Relaxed structures from a DFT study of Ge on Si's site at the C core of the Lomer edge dislocation in SiC (F-43m)

They can include metastable forms and reference structures, such as a clean host or a free molecule. Learned potentials proposed many of the starting structures, and made any amorphous part.

The defect in the dipole's cell (C280GeSi279, charge -2), relaxed in r2SCAN:
560
Lattice="15.3561 -15.482 -1.5404 15.3562 15.482 1.5401 0 0 12.3218" pbc="T T T"
Si 15.327 -13.819 0
C 16.978 -12.724 0.001
C 13.937 -12.647 0.001
Si 15.755 -9.395 0.001
Si 18.834 -9.443 0.001
Si 12.744 -9.316 0
Si 9.729 -9.209 0
C 20.434 -8.355 0.001
C 14.282 -8.263 0.001
C 17.318 -8.305 0.001
C 8.187 -8.197 0
C 11.272 -8.209 0
Si 6.649 -5.162 0
Si 9.728 -5.161 0
Si 12.74 -5.07 0
Si 15.738 -4.988 0.001
Si 18.825 -4.952 0.001
Si 21.965 -4.888 0.001
Si 25.116 -4.887 0
C 8.188 -4.178 0
C 5.178 -4.059 0
C 11.199 -4.059 0
C 14.168 -3.907 0
C 17.219 -3.861 0.001
C 20.341 -3.794 0.001
C 26.746 -3.792 0
C 23.541 -3.696 0
Si 7.04 -1.039 0
Si 9.34 -1.037 0
Si 4.18 -0.676 0.001
Si 12.203 -0.676 0
Si 1.126 -0.583 0
Si 15.252 -0.584 0
Si 18.352 -0.521 0.001
Si 28.729 -0.516 0
Si 21.538 -0.375 -0.001
Si 25.526 -0.386 -0.009
C 15.069 -14.904 1.541
Si 14.083 -11.56 1.542
Si 17.13 -11.63 1.541
C 18.764 -10.561 1.542
C 15.671 -10.487 1.542
C 12.689 -10.365 1.546
Si 8.187 -7.184 1.54
Si 11.275 -7.186 1.541
Si 14.293 -7.193 1.541
Si 17.33 -7.19 1.542
Si 20.437 -7.201 1.541
Si 23.542 -7.206 1.54
C 6.64 -6.177 1.54
C 9.735 -6.177 1.54
C 12.779 -6.119 1.541
C 15.792 -6.082 1.541
C 18.87 -6.077 1.542
C 21.989 -6.039 1.541
Si 8.189 -3.174 1.54
Si 5.251 -3.016 1.541
Si 11.129 -3.015 1.54
Si 14.046 -2.82 1.541
Si 17.099 -2.757 1.542
Si 20.253 -2.666 1.542
Si 26.828 -2.668 1.54
Si 23.534 -2.538 1.541
C 6.772 -2.05 1.54
C 9.605 -2.049 1.54
C 3.93 -1.758 1.541
C 12.449 -1.759 1.54
C 15.469 -1.672 1.54
C 18.564 -1.614 1.541
C 28.525 -1.611 1.54
C 21.771 -1.483 1.541
C 25.31 -1.484 1.541
Si 6.241 1.437 1.541
Si 10.144 1.435 1.539
Si 3.056 1.599 1.541
Si 13.326 1.598 1.539
Si 16.41 1.661 1.54
Si 19.426 1.756 1.54
Si 27.675 1.765 1.54
Si 22.246 2.082 1.541
Ge 24.872 2.056 1.541
C 8.186 2.409 1.54
C 4.784 2.654 1.542
C 11.595 2.656 1.538
C 14.759 2.759 1.539
C 17.809 2.831 1.539
C 20.692 3.045 1.541
C 26.458 3.093 1.54
C 23.512 3.339 1.541
Si 6.624 5.943 1.541
Si 9.751 5.942 1.54
Si 12.898 6.037 1.539
Si 15.977 6.083 1.539
Si 18.988 6.161 1.541
Si 21.999 6.273 1.541
C 8.188 7.109 1.54
C 11.297 7.129 1.539
C 14.414 7.178 1.539
C 17.451 7.218 1.54
C 20.458 7.274 1.541
Si 18.994 10.41 1.54
Si 12.905 10.53 1.54
Si 15.995 10.493 1.54
C 14.514 11.623 1.54
C 17.565 11.576 1.54
Si 15.316 -13.819 3.081
C 13.918 -12.651 3.081
C 16.971 -12.725 3.081
Si 15.754 -9.395 3.082
Si 18.834 -9.443 3.082
Si 12.744 -9.314 3.084
Si 9.729 -9.207 3.082
C 20.434 -8.355 3.082
C 14.282 -8.262 3.083
C 17.318 -8.305 3.082
C 8.186 -8.195 3.081
C 11.271 -8.207 3.082
Si 6.649 -5.162 3.081
Si 9.728 -5.161 3.08
Si 12.739 -5.07 3.081
Si 15.738 -4.988 3.082
Si 18.825 -4.952 3.082
Si 21.965 -4.888 3.082
Si 25.116 -4.887 3.08
C 8.188 -4.178 3.081
C 5.177 -4.059 3.081
C 11.198 -4.059 3.08
C 14.168 -3.907 3.081
C 17.219 -3.861 3.082
C 20.341 -3.794 3.082
C 26.746 -3.792 3.08
C 23.541 -3.696 3.081
Si 7.04 -1.039 3.081
Si 9.34 -1.037 3.08
Si 4.179 -0.676 3.081
Si 12.203 -0.676 3.08
Si 1.126 -0.583 3.081
Si 15.253 -0.584 3.081
Si 18.352 -0.521 3.082
Si 28.729 -0.516 3.08
Si 21.538 -0.374 3.083
Si 25.527 -0.386 3.09
C 5.899 0.376 3.081
C 10.48 0.376 3.079
C 2.801 0.515 3.082
C 13.578 0.516 3.079
C 16.663 0.577 3.08
C 19.754 0.673 3.08
C 27.326 0.678 3.08
C 24.333 1.024 3.135
C 22.711 1.062 3.09
Si 8.188 3.581 3.08
Si 4.912 3.763 3.082
Si 11.466 3.763 3.079
Si 14.603 3.85 3.079
Si 17.65 3.915 3.08
Si 20.603 4.096 3.081
Si 26.492 4.113 3.089
Si 23.538 4.289 3.084
C 6.597 4.782 3.081
C 9.777 4.781 3.079
C 12.968 4.922 3.079
C 16.062 4.994 3.079
C 19.049 5.107 3.081
C 22.008 5.271 3.084
C 25.074 5.268 3.082
Si 11.292 8.28 3.08
Si 14.401 8.289 3.079
Si 17.44 8.286 3.08
Si 20.456 8.295 3.081
C 9.741 9.444 3.08
C 12.861 9.407 3.08
C 15.941 9.401 3.08
C 18.951 9.364 3.081
Si 14.632 12.725 3.08
Si 17.689 12.661 3.08
C 16.266 13.812 3.081
C 15.068 -14.905 4.621
Si 14.076 -11.563 4.621
Si 17.127 -11.63 4.622
C 18.761 -10.562 4.622
C 15.666 -10.489 4.622
C 12.677 -10.374 4.621
Si 8.187 -7.183 4.621
Si 11.274 -7.185 4.621
Si 14.292 -7.192 4.623
Si 17.33 -7.19 4.622
Si 20.437 -7.201 4.622
Si 23.542 -7.206 4.621
C 6.639 -6.176 4.621
C 9.734 -6.176 4.621
C 12.779 -6.118 4.621
C 15.792 -6.082 4.622
C 18.87 -6.077 4.622
C 21.989 -6.04 4.622
Si 8.189 -3.174 4.621
Si 5.251 -3.016 4.621
Si 11.129 -3.015 4.62
Si 14.046 -2.819 4.621
Si 17.099 -2.756 4.622
Si 20.255 -2.666 4.623
Si 26.83 -2.672 4.623
Si 23.537 -2.54 4.623
C 6.772 -2.049 4.621
C 9.605 -2.049 4.62
C 3.93 -1.758 4.621
C 12.449 -1.759 4.62
C 15.47 -1.671 4.621
C 18.565 -1.614 4.622
C 28.526 -1.611 4.621
C 21.774 -1.484 4.623
C 25.316 -1.492 4.627
Si 6.239 1.437 4.621
Si 10.144 1.435 4.62
Si 3.051 1.599 4.622
Si 13.327 1.598 4.619
Si 16.412 1.661 4.62
Si 19.429 1.757 4.621
Si 27.65 1.759 4.62
Si 22.246 2.082 4.625
Si 24.826 2.079 4.635
C 8.186 2.409 4.62
C 4.782 2.654 4.622
C 11.595 2.656 4.618
C 14.76 2.759 4.619
C 17.811 2.831 4.62
C 20.695 3.048 4.623
C 26.383 3.046 4.619
C 23.54 3.319 4.622
Si 6.624 5.943 4.621
Si 9.751 5.942 4.62
Si 12.898 6.037 4.619
Si 15.977 6.083 4.62
Si 18.988 6.161 4.621
Si 21.998 6.275 4.622
C 8.188 7.109 4.621
C 11.297 7.129 4.62
C 14.414 7.178 4.619
C 17.451 7.218 4.621
C 20.457 7.275 4.622
Si 18.994 10.41 4.621
Si 12.905 10.53 4.62
Si 15.995 10.493 4.62
C 14.514 11.623 4.62
C 17.565 11.576 4.621
Si 15.316 -13.819 6.161
C 13.917 -12.651 6.162
C 16.97 -12.725 6.162
Si 15.752 -9.396 6.162
Si 18.832 -9.443 6.162
Si 12.739 -9.319 6.161
Si 9.728 -9.208 6.161
C 20.433 -8.355 6.162
C 14.278 -8.265 6.161
C 17.316 -8.306 6.162
C 8.186 -8.196 6.161
C 11.27 -8.208 6.161
Si 6.649 -5.161 6.161
Si 9.728 -5.16 6.161
Si 12.74 -5.069 6.161
Si 15.739 -4.987 6.162
Si 18.825 -4.952 6.163
Si 21.966 -4.888 6.162
Si 25.116 -4.888 6.161
C 8.188 -4.177 6.161
C 5.177 -4.059 6.162
C 11.198 -4.059 6.161
C 14.168 -3.907 6.161
C 17.22 -3.861 6.162
C 20.342 -3.794 6.163
C 26.747 -3.795 6.162
C 23.542 -3.697 6.162
Si 7.04 -1.038 6.161
Si 9.34 -1.037 6.161
Si 4.179 -0.676 6.162
Si 12.204 -0.676 6.161
Si 1.125 -0.582 6.161
Si 15.254 -0.584 6.161
Si 18.356 -0.521 6.162
Si 28.731 -0.517 6.161
Si 21.548 -0.373 6.163
Si 25.533 -0.372 6.163
C 5.898 0.376 6.162
C 10.481 0.376 6.16
C 2.8 0.515 6.162
C 13.579 0.516 6.159
C 16.665 0.577 6.16
C 19.758 0.674 6.161
C 27.328 0.675 6.161
C 22.722 1.066 6.164
C 24.361 1.065 6.17
Si 8.188 3.58 6.161
Si 4.911 3.763 6.162
Si 11.466 3.763 6.159
Si 14.603 3.85 6.159
Si 17.651 3.915 6.16
Si 20.603 4.097 6.162
Si 26.477 4.099 6.161
Si 23.54 4.286 6.161
C 6.596 4.782 6.162
C 9.777 4.781 6.16
C 12.968 4.922 6.159
C 16.063 4.994 6.16
C 19.049 5.108 6.162
C 22.01 5.269 6.162
C 25.072 5.268 6.161
Si 11.292 8.279 6.16
Si 14.401 8.289 6.16
Si 17.44 8.286 6.161
Si 20.455 8.295 6.162
C 9.741 9.444 6.161
C 12.861 9.407 6.16
C 15.941 9.401 6.16
C 18.951 9.365 6.161
Si 14.633 12.724 6.161
Si 17.689 12.661 6.161
C 16.266 13.812 6.161
C 15.068 -14.905 7.702
Si 14.076 -11.563 7.702
Si 17.127 -11.63 7.702
C 18.761 -10.562 7.703
C 15.666 -10.489 7.702
C 12.677 -10.374 7.701
Si 8.187 -7.183 7.701
Si 11.274 -7.185 7.701
Si 14.292 -7.192 7.701
Si 17.33 -7.19 7.702
Si 20.437 -7.202 7.702
Si 23.542 -7.207 7.701
C 6.639 -6.177 7.701
C 9.734 -6.176 7.701
C 12.779 -6.118 7.701
C 15.792 -6.082 7.701
C 18.87 -6.077 7.702
C 21.989 -6.04 7.702
Si 8.189 -3.174 7.701
Si 5.251 -3.016 7.702
Si 11.129 -3.015 7.701
Si 14.046 -2.819 7.702
Si 17.1 -2.756 7.702
Si 20.255 -2.666 7.703
Si 26.829 -2.669 7.701
Si 23.538 -2.538 7.702
C 6.772 -2.049 7.701
C 9.605 -2.049 7.701
C 3.93 -1.758 7.702
C 12.45 -1.759 7.701
C 15.47 -1.671 7.701
C 18.566 -1.614 7.702
C 28.526 -1.611 7.701
C 21.775 -1.484 7.702
C 25.315 -1.484 7.701
Si 6.239 1.437 7.702
Si 10.144 1.435 7.7
Si 3.051 1.599 7.702
Si 13.327 1.598 7.7
Si 16.413 1.661 7.701
Si 19.431 1.757 7.701
Si 27.65 1.758 7.701
Si 22.25 2.082 7.702
Si 24.83 2.083 7.701
C 8.186 2.409 7.701
C 4.781 2.654 7.702
C 11.595 2.656 7.699
C 14.761 2.759 7.7
C 17.812 2.831 7.7
C 20.698 3.047 7.702
C 26.385 3.047 7.701
C 23.541 3.321 7.702
Si 6.623 5.943 7.702
Si 9.751 5.942 7.7
Si 12.898 6.037 7.699
Si 15.977 6.083 7.7
Si 18.988 6.161 7.701
Si 21.999 6.273 7.702
C 8.187 7.108 7.701
C 11.297 7.128 7.7
C 14.414 7.178 7.7
C 17.451 7.218 7.701
C 20.458 7.274 7.702
Si 18.994 10.411 7.701
Si 12.906 10.529 7.701
Si 15.995 10.493 7.701
C 14.514 11.623 7.701
C 17.565 11.577 7.701
Si 15.316 -13.819 9.242
C 13.918 -12.65 9.242
C 16.971 -12.725 9.242
Si 15.754 -9.395 9.241
Si 18.834 -9.443 9.242
Si 12.744 -9.314 9.238
Si 9.729 -9.207 9.241
C 20.434 -8.355 9.242
C 14.282 -8.262 9.24
C 17.318 -8.305 9.242
C 8.186 -8.195 9.241
C 11.271 -8.207 9.241
Si 6.649 -5.162 9.242
Si 9.728 -5.161 9.242
Si 12.74 -5.07 9.241
Si 15.739 -4.988 9.242
Si 18.825 -4.952 9.242
Si 21.966 -4.889 9.242
Si 25.116 -4.888 9.241
C 8.188 -4.178 9.242
C 5.178 -4.059 9.242
C 11.199 -4.059 9.241
C 14.168 -3.907 9.242
C 17.219 -3.861 9.242
C 20.342 -3.794 9.242
C 26.747 -3.795 9.239
C 23.542 -3.698 9.241
Si 7.04 -1.038 9.242
Si 9.34 -1.037 9.241
Si 4.179 -0.676 9.242
Si 12.204 -0.676 9.241
Si 1.125 -0.582 9.242
Si 15.254 -0.584 9.242
Si 18.356 -0.521 9.242
Si 28.731 -0.517 9.241
Si 21.548 -0.373 9.242
Si 25.533 -0.372 9.24
C 5.898 0.376 9.242
C 10.481 0.376 9.24
C 2.8 0.515 9.243
C 13.579 0.516 9.24
C 16.665 0.577 9.241
C 19.758 0.674 9.241
C 27.328 0.675 9.242
C 22.722 1.066 9.241
C 24.361 1.065 9.233
Si 8.188 3.58 9.241
Si 4.911 3.763 9.243
Si 11.466 3.763 9.239
Si 14.603 3.85 9.24
Si 17.651 3.915 9.241
Si 20.603 4.097 9.242
Si 26.477 4.099 9.242
Si 23.54 4.285 9.242
C 6.596 4.782 9.242
C 9.777 4.781 9.24
C 12.968 4.922 9.239
C 16.063 4.994 9.24
C 19.049 5.108 9.241
C 22.01 5.269 9.242
C 25.072 5.268 9.241
Si 11.292 8.279 9.241
Si 14.402 8.289 9.24
Si 17.44 8.286 9.241
Si 20.455 8.295 9.241
C 9.742 9.443 9.241
C 12.862 9.405 9.241
C 15.941 9.4 9.241
C 18.951 9.364 9.241
Si 14.633 12.724 9.241
Si 17.689 12.662 9.242
C 16.266 13.813 9.242
C 15.069 -14.904 10.783
Si 14.083 -11.56 10.781
Si 17.13 -11.63 10.782
C 18.764 -10.561 10.783
C 15.671 -10.487 10.782
C 12.689 -10.365 10.776
Si 8.187 -7.184 10.782
Si 11.275 -7.186 10.782
Si 14.293 -7.193 10.781
Si 17.33 -7.19 10.783
Si 20.437 -7.201 10.783
Si 23.542 -7.206 10.782
C 6.64 -6.177 10.782
C 9.735 -6.177 10.782
C 12.78 -6.119 10.782
C 15.792 -6.082 10.782
C 18.87 -6.077 10.783
C 21.989 -6.04 10.782
Si 8.189 -3.174 10.782
Si 5.251 -3.016 10.782
Si 11.129 -3.015 10.781
Si 14.046 -2.82 10.782
Si 17.099 -2.756 10.783
Si 20.254 -2.667 10.783
Si 26.83 -2.672 10.778
Si 23.537 -2.54 10.781
C 6.772 -2.05 10.782
C 9.605 -2.049 10.781
C 3.93 -1.759 10.782
C 12.449 -1.759 10.781
C 15.47 -1.672 10.782
C 18.565 -1.614 10.782
C 28.526 -1.611 10.782
C 21.774 -1.484 10.782
C 25.316 -1.492 10.775
Si 6.239 1.437 10.782
Si 10.144 1.435 10.781
Si 3.051 1.599 10.783
Si 13.327 1.598 10.78
Si 16.412 1.661 10.781
Si 19.429 1.757 10.782
Si 27.65 1.758 10.783
Si 22.246 2.083 10.78
Si 24.827 2.079 10.768
C 8.186 2.409 10.781
C 4.782 2.654 10.783
C 11.595 2.656 10.779
C 14.76 2.759 10.78
C 17.811 2.831 10.781
C 20.695 3.048 10.781
C 26.383 3.046 10.783
C 23.54 3.319 10.782
Si 6.624 5.943 10.782
Si 9.751 5.942 10.781
Si 12.898 6.037 10.78
Si 15.977 6.083 10.781
Si 18.988 6.161 10.782
Si 21.998 6.275 10.781
C 8.188 7.108 10.782
C 11.297 7.128 10.781
C 14.414 7.178 10.78
C 17.451 7.218 10.781
C 20.457 7.275 10.781
Si 18.994 10.41 10.782
Si 12.906 10.529 10.78
Si 15.995 10.493 10.781
C 14.514 11.623 10.782
C 17.565 11.576 10.782
C 5.899 0.376 12.323
C 10.48 0.376 12.321
C 2.801 0.515 12.323
C 13.578 0.516 12.32
C 16.663 0.577 12.321
C 19.753 0.673 12.322
C 27.327 0.678 12.324
C 24.333 1.024 12.268
C 22.711 1.062 12.314
Si 8.188 3.581 12.322
Si 4.912 3.763 12.323
Si 11.466 3.763 12.32
Si 14.603 3.85 12.32
Si 17.65 3.915 12.321
Si 20.603 4.096 12.323
Si 26.492 4.113 12.314
Si 23.538 4.289 12.319
C 6.597 4.782 12.322
C 9.777 4.781 12.321
C 12.968 4.922 12.32
C 16.062 4.994 12.321
C 19.049 5.107 12.322
C 22.008 5.271 12.32
C 25.074 5.268 12.321
Si 11.292 8.279 12.321
Si 14.401 8.289 12.321
Si 17.44 8.286 12.322
Si 20.456 8.295 12.322
C 9.741 9.444 12.322
C 12.862 9.407 12.321
C 15.941 9.401 12.322
C 18.951 9.364 12.322
Si 14.633 12.724 12.322
Si 17.689 12.661 12.322
C 16.266 13.812 12.322
